Simulation summary

[DFT-PBE] ordered Ge0.625Si0.375 (space group P3m1, No. 156), Bi-for-Ge substitution (BiGe) (site 4 of 5), site fraction 1/45 (remark: doubtful): ΔE_sub = 1.34 eV
[BLYP] simple cubic Ge (space group Pm-3m, No. 221), substitutional Sn (SnGe), site fraction 1/32 (remark: doubtful: it includes the strain energy of another functional's geometry): ΔE_sub = 0.35 eV
[SevenNet-0 (machine-learned potential)] Pb3S2Se (space group P-1, No. 2), P-for-S substitution (PS) (site 3 of 3), site fraction 1/12: ΔE_sub = 1.36 eV
[PET-OMat-S (machine-learned potential)] In4TeSeS2 (space group P3m1, No. 156), Bi-for-Te substitution (BiTe), site fraction 1/4 (remark: doubtful: it includes the strain energy of another functional's geometry): ΔE_sub = 1.31 eV
[DFT (LDA)] BaSb2O6 (space group P-31m), Y substituting for Ba, 1 in 6 (remark: doubtful: it includes the strain energy of another functional's geometry): ΔE_sub = 0.59 eV
[DFT-PBE] Al4As3Sb (space group R3m), P substituting for As (site 2 of 3), 1 in 12 (remark: doubtful): ΔE_sub = -0.15 eV
[DFT-PBEsol] Ta2NbN3 (space group Amm2), C substituting for N (next to 2 Nb and 4 Ta), 1 in 15: ΔE_sub = 1.89 eV
[DFT-PBE] LiMg2Pt (space group R-3m), Au substituting for Li, under +2% of biaxial strain in the (111) plane, 1 in 8: ΔE_sub = -0.35 eV
[PET-MAD-S 1.6 (machine-learned potential)] ordered Hg0.5Zn0.5Te (space group R3m, No. 160), Ga-for-Zn substitution (GaZn), site fraction 1/7: ΔE_sub = 0.41 eV
[DFT-r2SCAN] ordered Ba0.5Ca0.5Sb2 (space group Pm, No. 6), Cd-for-Sb substitution (CdSb) (site 4 of 4), site fraction 1/16 (remark: doubtful: it includes the strain energy of another functional's geometry): ΔE_sub = 0.21 eV
[DFT-PBE] rock-salt LaSb, Hf-for-La substitution (HfLa), site fraction 1/16 (remark: doubtful: it includes the strain energy of another functional's geometry): ΔE_sub = 2.08 eV
[PET-OMat-S+D3(BJ) (machine-learned potential)] orthorhombic MgSiN2 (space group Pna21), Ag substituting for Mg, 1 in 8: ΔE_sub = 4.56 eV